Simulation summary

WC run on LaAu2ZnGa2 in P-3m1 finished: density of electronic states g(E) within roughly 0.2 eV on either side of the Fermi level = 0.470 states/eV per atom
rSCAN run on ZrTi2NbGe2 in #99 finished: density of electronic states g(E) within roughly 0.2 eV on either side of the Fermi level = 0.747 states/eV per atom
AM05 run on fluorite-type CoSi2, +2.25% shear strain between [110] and [001] finished: density of electronic states g(E) within roughly 0.2 eV on either side of the Fermi level = 0.346 states/eV per atom, average electron speed at the Fermi level = 7.375 10⁵ m/s
vdW-DF-cx+U+SOC run on ScZr2N3 in #164, on the lattice of YZr2N3 finished: density of electronic states g(E) within roughly 0.2 eV on either side of the Fermi level = 0.290 states/eV per atom
PBEsol+SOC run on TiVRu2Si4 in P4/mmm finished: density of electronic states g(E) within roughly 0.2 eV on either side of the Fermi level = 0.593 states/eV per atom
MS-B86bl run on YGaSi2 in #123, on the lattice of YGaAl2 finished: density of electronic states g(E) within roughly 0.2 eV on either side of the Fermi level = 0.360 states/eV per atom
PBEsol run on MoNb2CN2 in #139 finished: density of electronic states g(E) within roughly 0.2 eV on either side of the Fermi level = 0.502 states/eV per atom
vdW-DF3-opt2 run on Hf2Ta2CN3 in #99 finished: density of electronic states g(E) within roughly 0.2 eV on either side of the Fermi level = 0.324 states/eV per atom
MS-B86bl run on Au5Al3 in #123 finished: density of electronic states g(E) within roughly 0.2 eV on either side of the Fermi level = 0.254 states/eV per atom
PBEsol run on Fe5Ir in #65 finished: density of electronic states g(E) within roughly 0.2 eV on either side of the Fermi level = 0.930 states/eV per atom, spin polarization near E_F = 22.99 %, Voigt–Reuss–Hill shear modulus = 95.96 GPa, VRH-averaged elastic modulus E = 249.2 GPa, highest spin moment of any atom = 2.538 μB, Poisson's ratio (Hill) = 0.298
HISS run on CuAsTe in #31 finished: density of electronic states g(E) within roughly 0.2 eV on either side of the Fermi level = 0.360 states/eV per atom
BLYP run on Zn2Al3 in R-3m finished: density of electronic states g(E) within roughly 0.2 eV on either side of the Fermi level = 0.358 states/eV per atom
r²SCAN run on Mg2HfZn6 in P6/mmm finished: density of electronic states g(E) within roughly 0.2 eV on either side of the Fermi level = 0.407 states/eV per atom
r²SCAN run on Sc2AgSi2 in P4/mbm finished: density of electronic states g(E) within roughly 0.2 eV on either side of the Fermi level = 0.462 states/eV per atom
N12 run on B5N4As in Imm2 (remark: doubtful: it relaxed to a cell whose proportions differ from the given one's by over 8%) finished: density of electronic states g(E) within roughly 0.2 eV on either side of the Fermi level = 0.077 states/eV per atom
r²SCAN run on Hf2V2C3N in #47, on the lattice of Hf2Ta2C3N finished: density of electronic states g(E) within roughly 0.2 eV on either side of the Fermi level = 0.402 states/eV per atom
r²SCAN run on WPt2Ni in #139, on the lattice of WRu2Ni finished: density of electronic states g(E) within roughly 0.2 eV on either side of the Fermi level = 0.613 states/eV per atom, average electron speed at the Fermi level = 3.741 10⁵ m/s, highest spin moment of any atom = 0.000 μB
v2-sregTM run on Sr2Fe2OS2Cl2 in #139, -2% uniaxial strain along [001] finished: density of electronic states g(E) within roughly 0.2 eV on either side of the Fermi level = 0.476 states/eV per atom, spin polarization near E_F = -14.70 %, highest spin moment of any atom = 3.462 μB
r²SCAN run on CoPdCu2N in P4/mmm, -4.5% biaxial strain in the (001) plane, other dimensions held (remark: doubtful) finished: density of electronic states g(E) within roughly 0.2 eV on either side of the Fermi level = 0.328 states/eV per atom
r²SCAN run on MoPAs in #12 finished: density of electronic states g(E) within roughly 0.2 eV on either side of the Fermi level = 0.230 states/eV per atom
r²SCAN+SOC run on W2IrNi in #25, -1.5% uniaxial strain along [100] finished: density of electronic states g(E) within roughly 0.2 eV on either side of the Fermi level = 0.624 states/eV per atom, average electron speed at the Fermi level = 4.216 10⁵ m/s, ΔE vs. the undeformed cell = 5.047 meV/atom, uniaxial stress (+ tensile, − compressive) = -7.755 GPa
vdW-DF2 run on NbPd4 in #87 finished: density of electronic states g(E) within roughly 0.2 eV on either side of the Fermi level = 0.831 states/eV per atom
LDA run on Ti2W2C3 in #12 finished: density of electronic states g(E) within roughly 0.2 eV on either side of the Fermi level = 0.352 states/eV per atom
r²SCAN+SOC run on Cu6In2N in Fm-3m, on the lattice of Ni6In2N finished: density of electronic states g(E) within roughly 0.2 eV on either side of the Fermi level = 0.460 states/eV per atom
HISS run on FeRh3Al2 in #123 finished: density of electronic states g(E) within roughly 0.2 eV on either side of the Fermi level = 0.167 states/eV per atom, spin polarization near E_F = 8.57 %, highest spin moment of any atom = 3.779 μB
rev-vdW-DF2 run on Cu3Au-type TaIr3 finished: density of electronic states g(E) within roughly 0.2 eV on either side of the Fermi level = 0.357 states/eV per atom, average electron speed at the Fermi level = 6.184 10⁵ m/s
r²SCAN+D3(BJ) run on VP2 in #12, +0.8% uniaxial strain along [001] finished: density of electronic states g(E) within roughly 0.2 eV on either side of the Fermi level = 0.142 states/eV per atom, ΔE vs. the undeformed cell = 0.929 meV/atom, uniaxial stress (+ tensile, − compressive) = 2.691 GPa
r²SCAN+D3(BJ) run on B2 RhAl in #221, +2% uniaxial strain along [110], other dimensions held finished: density of electronic states g(E) within roughly 0.2 eV on either side of the Fermi level = 0.274 states/eV per atom, average electron speed at the Fermi level = 5.687 10⁵ m/s, ΔE vs. the undeformed cell = 6.003 meV/atom, uniaxial stress (+ tensile, − compressive) = 7.245 GPa
LDA run on CdCu in #187, on the lattice of AuCu finished: density of electronic states g(E) within roughly 0.2 eV on either side of the Fermi level = 0.290 states/eV per atom, average electron speed at the Fermi level = 11.91 10⁵ m/s
PBEsol+SOC run on IrLiIn2 in #225, on the lattice of IrRhIn2 finished: density of electronic states g(E) within roughly 0.2 eV on either side of the Fermi level = 0.370 states/eV per atom, average electron speed at the Fermi level = 8.358 10⁵ m/s
HSEsol run on Ru5Pt3 in #187 finished: density of electronic states g(E) within roughly 0.2 eV on either side of the Fermi level = 0.857 states/eV per atom
LDA run on LuAu2In in #225 finished: density of electronic states g(E) within roughly 0.2 eV on either side of the Fermi level = 0.395 states/eV per atom, average electron speed at the Fermi level = 8.870 10⁵ m/s